Simulation summary

With DFT-r2SCAN, we obtain for the (100) surface of BaPtGa (space group P4/nmm) (6.9 Å film) a surface energy of 0.64 J/m². Calculations on rhombohedral zinc selenide (11-20) (space group R3m) (4.0 Å thick layer) with DFT-r2SCAN yield a surface energy of 0.33 J/m². In experiments on ZnSe (F-43m), the surface energy is 0.6 J/m² ((110) face, fracture energy, fracture experiments). Calculations on tetragonal ordered MgSe0.8Te0.2 (100) (space group I-4m2) (6.4 Å thick layer) with MS0 (remark: doubtful: it includes the strain energy of another functional's geometry) yield a surface energy of 0.51 J/m². Calculations on tetragonal MoRu2Ni2 (110) (space group I4mm) (5.5 Å thick layer) with HISS (remark: doubtful: it includes the strain energy of another functional's geometry) yield a surface energy of 2.72 J/m². Calculations on hexagonal iron germanide (10-11) (10.6 Å thick layer) with DFT (LDA) (remark: doubtful: it includes the strain energy of another functional's geometry) yield a surface energy of 2.29 J/m². Calculations on orthorhombic Nb3WMo2 (100) (space group Cmmm) (6.8 Å thick layer) with DFT-PBEsol (remark: doubtful: the cells may differ in a second way, such as a distortion that only some of them made, so their differences needn't come from the stated change) yield a surface energy of 3.00 J/m². With PET-OMat-S (machine-learned potential), we obtain for monoclinic AgSbSe3 (100) (space group C2/m) (6.8 Å thick layer) a surface energy of 0.12 J/m². With DFT-HSE06, we obtain for cubic PdAl2 (110) (space group Fm-3m) (18.7 Å thick layer) (remark: doubtful: it includes the strain energy of another functional's geometry) a surface energy of 1.33 J/m². Calculations on cubic RhNiCuGa (110) (space group F-43m) (8.2 Å thick layer) with MACE-MPA-0 (machine-learned potential) yield a surface energy of 1.49 J/m². With DFT-HSE06, we obtain for famatinite-type In0.25Ga0.75N (100) (4.6 Å thick layer) a surface energy of 2.23 J/m². With MS0, we obtain for monoclinic TaMo (100) (space group C2/m) (11.9 Å thick layer) (remark: doubtful: it includes the strain energy of another functional's geometry) a surface energy of 3.11 J/m². Calculations on rhombohedral LaPdAg2In4 (10-10) (space group R-3m) (6.7 Å thick layer) with vdW-DF3-opt1 (remark: doubtful: it includes the strain energy of another functional's geometry) yield a surface energy of 0.97 J/m². Calculations on tetragonal Zr5Ru4Ni (101) (space group P4/mmm) (9.5 Å thick layer) with DFT-PBEsol yield a surface energy of 2.62 J/m². Calculations on the (10-11) surface of RhPt2Al4 (space group R-3m) (10.8 Å film) with DFT-PBEsol yield a surface energy of 1.88 J/m². Calculations on hexagonal MgSn5 (10-10) (space group P-62m) (19.7 Å thick layer) with DFT (LDA) (remark: doubtful: it includes the strain energy of another functional's geometry) yield a surface energy of 0.48 J/m². Calculations on tetragonal Ta2WTiC4 (100) (space group I-4m2) (11.0 Å thick layer) with DFT-PBEsol yield a surface energy of 1.70 J/m². Calculations on tetragonal Ti2Ag3 (100) (space group P4/nmm) (5.0 Å thick layer) with r²SCAN+SOC (remark: doubtful) yield a surface energy of 1.55 J/m². With DFT-PBEsol, we obtain for orthorhombic MgSc2In (110) (space group Pmmm) (10.3 Å thick layer) a surface energy of 1.19 J/m². Calculations on hexagonal HfNiGa (10-10) (space group P-62m) (5.9 Å thick layer) with DFT-r2SCAN yield a surface energy of 2.42 J/m². With BEEF-vdW, we obtain for orthorhombic Pt5Al (010) (space group Cmmm) (11.7 Å thick layer) a surface energy of 1.65 J/m². With r²SCAN+SOC, we obtain for tetragonal BaPd2Ag4 (100) (space group I4/mmm) (10.5 Å thick layer) (remark: doubtful: it includes the strain energy of another functional's geometry) a surface energy of 0.78 J/m². With r²SCAN+D3(BJ)-ATM, we obtain for cubic ordered Mg0.5Zn0.5La (110) (space group Fm-3m) (8.0 Å thick layer) a surface energy of 0.89 J/m². With DFT-HSE06, we obtain for orthorhombic ScIrGa2 (110) (space group Cmcm) (3.8 Å thick layer) (remark: doubtful: it includes the strain energy of another functional's geometry) a surface energy of 1.69 J/m². Calculations on tetragonal TiNbWAl (110) (space group P4mm) (11.5 Å thick layer) with DFT-r2SCAN yield a surface energy of 2.39 J/m². Calculations on monoclinic La6PS5 (010) (space group C2/m) (18.6 Å thick layer) with r²SCAN+SOC (remark: doubtful: it includes the strain energy of another functional's geometry) yield a surface energy of 1.02 J/m². With MACE-MPA-0 (machine-learned potential), we obtain for the (010) surface of Zr5In (space group Cmmm) (6.8 Å film) a surface energy of 1.54 J/m². Calculations on tetragonal TiNbO4 (110) (space group I41md) (7.1 Å thick layer) with DFT (LDA) (remark: doubtful: it includes the strain energy of another functional's geometry) yield a surface energy of 1.24 J/m². Calculations on the (11-20) surface of TlGeSbBr6 (space group P312) (7.1 Å film) with DFT-HSE06 yield a surface energy of 0.05 J/m². Calculations on tetragonal Sc4TiSb5 (110) (space group I4/mmm) (11.5 Å thick layer) with vdW-DF2 (remark: doubtful: it includes the strain energy of another functional's geometry) yield a surface energy of 0.41 J/m². With DFT-PBEsol, we obtain for hexagonal La3Pt2In3 (10-10) (space group P-62m) (13.5 Å thick layer) a surface energy of 1.21 J/m². With DFT-r2SCAN, we obtain for tetragonal LaNiRuGe2 (100) (space group I-4m2) (10.2 Å thick layer) a surface energy of 1.47 J/m². Calculations on tetragonal YAg8 (101) (space group I4/mmm) (7.6 Å thick layer) with DFT (LDA) (remark: doubtful: it includes the strain energy of another functional's geometry) yield a surface energy of 1.18 J/m².